Calculated properties

formula; symmetry; system; method; remark; result
La4AgAl; #123; -; r2SCAN+SOC; -; near-Fermi-level density of states (DOS, window half-width ≈ 0.2 eV) 1.127 states/eV per atom
MoNi2; -; (001) film, about 8 Å thick ({0001} on the underlying hexagonal axes), with Pt for the outermost Ni; r2SCAN; -; near-Fermi-level density of states (DOS, window half-width ≈ 0.2 eV) 0.692 states/eV per atom
(110) Hf2VC3 surface; #139; 9.0 Å thick; r2SCAN+SOC; -; near-Fermi-level density of states (DOS, window half-width ≈ 0.2 eV) 0.280 states/eV per atom
LaTe2S; Cmcm; sheet, 1 layer; optB88-vdW; -; near-Fermi-level density of states (DOS, window half-width ≈ 0.2 eV) 0.184 states/eV per atom
(100) LaGaAl3 surface; #107; 10.6 Å thick; HSE06; doubtful; near-Fermi-level density of states (DOS, window half-width ≈ 0.2 eV) 0.414 states/eV per atom
Pt2Cu; -; (001) film, about 11 Å thick, with nickel in place of the outermost platinum; r2SCAN; -; "near-Fermi-level density of states (DOS, window half-width ≈ 0.2 eV) 1.038 states/eV per atom; degree of spin polarisation around E_F -46.29 %; max. atomic spin moment m_s 0.998 μB"
Ti3RuPd4; #123; -; BEEF-vdW; -; near-Fermi-level density of states (DOS, window half-width ≈ 0.2 eV) 0.571 states/eV per atom
CaCo2P2; -; (100) film, thickness ≈ 8 Å, indices referred to the ordered cell; HSE06; -; near-Fermi-level density of states (DOS, window half-width ≈ 0.2 eV) 0.488 states/eV per atom